Simulation summary

We ran PBEsol+SOC on ordered Sn0.4Si0.6 [R-3m] and found that its density of states within about 0.2 eV of the Fermi level is 0.029 states/eV per atom.
We ran PBEsol on ScGaAl2N4 [Pmm2] and found that its calculated smallest direct gap is 2.618 eV.
When Ti5Nb [P6/mmm] is calculated with PBEsol, the formation energy is 0.04 eV per atom.
When PtNiCu2Al4 [Pmmm] is calculated with r²SCAN, the phonon-limited resistivity at 300 K is 9.4 μΩ cm.
When Hf2PtSSe5 [P3m1] is calculated with rVV10, the volume is 24.3 Å³ per atom.
When Pt4Al3GaGe4 [P-43m] is calculated with HSE06, the formation energy is -0.71 eV per atom.
When MgSnPbTe3 [Imm2] is calculated with r²SCAN, the density is 6.457 g/cm³, the mean distance to the nearest neighbour is 3.057 Å, the lattice constant a is 4.435 Å, the lattice constant b is 6.358 Å, the lattice constant c is 13.37 Å and the mean distance from the Mg site to its 6 nearest neighbours is 3.062 Å.
When hexagonal ErSi2 is calculated with PBEsol (remark: not the ground state), the density of states within about 0.2 eV of the Fermi level is 2.467 states/eV per atom, the mean Fermi velocity is 0.961 10⁵ m/s, the spin polarisation near the Fermi level is -84.92 % and the largest spin moment on one atom is 2.433 μB.
When ordered Al0.25In0.75Se2 [Cm] is calculated with LDA (remark: doubtful: it includes the strain energy of another functional's geometry), the formation energy is -0.42 eV per atom.
We ran HSE06 on Ta3Mo [P4/mmm] and found that its volume is 17.3 Å³ per atom.
We ran r²SCAN on CaLaPt4 [Immm] and found that its formation energy is -0.99 eV per atom.
When SnGeSi [P3m1] (-1% biaxial strain in the (0001) plane) is calculated with GFN1-xTB (tight binding), the lowest optical phonon at the zone centre (negative if imaginary) is 29.54 cm⁻¹.